TASK gives N on O's site near the interface of amorphous Al2O3 on β-Ga2O3(-201) (1.1 Å inside β-phase Ga2O3 from interface #1) (remark: one site in one model; the same calculation in HSE06 missed its lab check) a charge transition level (CTL) +1/0 with the β-Ga2O3 VBM set to zero of 0.13 eV and a charge transition level (CTL) 0/-1 with the β-Ga2O3 VBM set to zero of 2.24 eV.